DFT-r2SCAN run on orthorhombic Cu3LaSc (#63) finished: stiffness coefficient c11 = 79.5 GPa, stiffness coefficient c12 = 59.8 GPa, stiffness coefficient c13 = 61.8 GPa, stiffness coefficient c22 = 111 GPa, stiffness coefficient c23 = 88.5 GPa, stiffness coefficient c33 = 107 GPa
DFT-r2SCAN run on orthorhombic PtSc2Si3 (#69) finished: CIE L* = 77, color coordinate a* = -3, yellowness (b*) = 5, CIELAB chroma C* = 6